According to HSE06, tetragonal Lu2Sr3O5Br2 [#139] has a cell volume per atom of 19.4 Å3/atom.

At the r2SCAN+D4 level, orthorhombic C3H3S2Cl [#63] shows a cell volume per atom of 15.5 Å3/atom.